First-principles data

[r²SCAN with semicore states] amorphous InGaZnO4 of low density (4.75 g/cm³), Zn atom (bonded to 4 O at 1.94 to 2.00 Å), defect-free, quenched sample 6 (remark: such values missed their lab check; a learned potential made the glass): quadrupole coupling C_Q of ⁶⁷Zn = 10.5 MHz